Computed values

With HSE06, we obtain for a Be atom occupying a B lattice site in zinc blende BP (in the q = -1 charge state) a distance from Be to P (the 4 nearest P) of 2.03 Å and a stretching force constant between Be and P (the 4 nearest P) of 10.0 eV/Å².